First-principles data

At the DFT (PBEsol) level, PtCu₈ (space group I4/mmm, tetragonal) shows an E_f of -0.06 eV atom⁻¹.

According to DFT (r2SCAN), ordered PbSe₀.₈Te₀.₂ (space group P6₃/mmc, hexagonal) (remark: doubtful: it includes the strain energy of another functional's geometry) has an E_f of -0.50 eV atom⁻¹.

At the DFT (PBEsol) level, ordered TaSi₀.₅Ge₁.₅ (space group C2, monoclinic) shows an E_f of -0.33 eV atom⁻¹.

At the SG4 level, La₈Al₂Sb₂SeS₃ (space group C2/m, monoclinic) (remark: doubtful: it includes the strain energy of another functional's geometry) shows an E_f of -1.32 eV atom⁻¹.

At the MS1 level, NaAc₂RuSe₆ (space group Fm-3m, cubic) (remark: not the ground state) shows an E_f of -0.95 eV atom⁻¹.

At the optB88-vdW level, Cd₃PbTe₄ (space group Pm-3m, cubic) (remark: doubtful: it includes the strain energy of another functional's geometry) shows an E_f of -0.30 eV atom⁻¹.

According to hybrid DFT (HSE06), CrPd₁₂ (space group Im-3, cubic) (remark: not the ground state; doubtful: it includes the strain energy of another functional's geometry) has an E_f of 0.03 eV atom⁻¹.

According to hybrid DFT (HSE06), CuAsTe (space group Pbcn) (remark: doubtful: it includes the strain energy of another functional's geometry) has an E_f of -0.12 eV atom⁻¹.

At the DFT (PBEsol) level, Zn₇Al (space group Fm-3m, cubic) shows an E_f of 0.03 eV atom⁻¹.

According to rSCAN, laitakarite (Bi₄Se₃) (space group R-3m, rhombohedral) (remark: doubtful: it includes the strain energy of another functional's geometry) has an E_f of -0.30 eV atom⁻¹.

At the DFT (r2SCAN) level, TiNi₆Sb (space group P4/mmm, tetragonal) shows an E_f of -0.29 eV atom⁻¹.

At the TM level, Nb2MoAl12 (space group Cm) (remark: doubtful: it includes the strain energy of another functional's geometry) shows an E_f of -0.19 eV atom⁻¹.